Computed values

[PBEsol] D019 GaTi₃ (remark: doubtful: the k-mesh, or the interpolation on it, may be too coarse): direction-averaged CLTE at 300 K = 8.832 10⁻⁶/K, CTE perpendicular to c at 300 K = 9.091 10⁻⁶/K, linear thermal expansion coefficient parallel to the c axis at 300 K = 8.314 10⁻⁶/K, Grüneisen constant γ at 300 K = 1.385
[PBEsol] ordered Hg₀.₅Zn₀.₅S in R3m: volume per atom = 22.2 A^3/atom